DFT results

Crystal	Symmetry	System	Theory	Remark	Calculated band gap [eV]	experiment
L11 PtCu	-	under biaxial strain of +1.6% in the (10-10) plane, other dimensions fixed	DFT (r2SCAN)	-	0.0	-
Zr10CrW	No. 2	(001)-plane biaxial strain: -0.8%	hybrid DFT (HSE06)	-	0.0	-
NiCoPd3Al	No. 187	same cell size and shape as NiAuPd3Al	LDA+SOC	-	0.0	-
Au2AlGaS4	I222	-	r2SCAN0	-	2.8	-
VS2	No. 187	same cell size and shape as MoS2	rev-vdW-DF2	-	0.0	-
AlIn5P6	No. 157	-	hybrid DFT (HSE06)	-	1.9	-
MnAl	No. 221	(110)-plane biaxial strain: +0.5%	hybrid DFT (HSE06)	-	0.0	-
TaTi3V6W2	No. 166	ordered R-3m structure with 50% unlike-atom pairs	hybrid DFT (HSE06)	-	0.0	-
NaCaLuH6	No. 174	(11-20)-plane biaxial strain: -0.8%	PBEsol+D3(BJ)	-	3.0	-
Ga3PAs2	I-4m2	-	hybrid DFT (HSE06)	-	1.8	-
BaSrNi2Zn2Ge4	No. 21	at 8 GPa	hybrid DFT (HSE06)	-	0.0	-
Mg2HfPb	P4/mmm	+4.5% shear strain between [100] and [001]	hybrid DFT (HSE06)	-	0.0	-
ZnMn2TiO6	No. 146	-	r2SCANh	-	2.0	-
ordered NiSe1.5S0.5	No. 12	(010)-plane biaxial strain: -0.75%	rev-vdW-DF2	-	0.0	-
BeAu2SiTe4	I-42m	-	hybrid DFT (HSE06)	doubtful	0.3	-
Sc2NiCu2	I4/mmm	-	vdW-DF-cx	-	0.0	-
Sb2O3	No. 186	at 12 GPa	hybrid DFT (HSE06)	-	1.4	Sb2O3 (phase not stated) at ambient pressure: band gap 4.2 eV
Cd4Bi3SbO14	C2/m	-	hybrid DFT (HSE06)	-	1.0	-
Ba4Ta2O9	P63/m	-	DFT (LDA)	-	3.9	-
ordered Hf0.75Zr0.25S2	No. 166	+1.2% axial strain in the [1-100] direction	SCAN0	doubtful: the step to a band edge, which was taken from another method's bands, may not hold here	2.7	-
Sr2RhMnN	No. 123	-	MS0	-	0.0	-
CuGa2PSe2	I-4m2	-	HSE12s	-	1.5	-
Mg3SSe2	No. 156	-	GW (G0W0@r2SCAN)	-	4.5	-
Y2Ni2Sn	No. 71	-	DFT (r2SCAN)	-	0.0	-
CoAgCu3	No. 160	-	DFT (PBEsol)	-	0.0	-
SnCl3Br	No. 31	-	DFT (LDA)	-	2.8	-
La7YO12	No. 6	-	DFT (r2SCAN)	-	2.8	-
Cs3RhF6	Fm-3m	-	hybrid DFT (HSE06)	-	4.7	-
Ba2MgBi2	No. 36	-1.6% axial strain in the [010] direction	BLYP	-	0.6	-
Sc4CoCu2Ga	No. 166	(10-10)-plane biaxial strain: +1.2%	PBEsol+DMFT	-	0.0	-
CoTi3Cu4	P4mm	-	hybrid DFT (HSE06)	-	0.0	-
Ti5Al3	Cmmm	-	HISS+SOC	-	0.0	-